r2SCAN, from the Fermi surface gives Y3Te2S2 (space group C2/m, No. 12) a mean plasma frequency of 2.86 eV.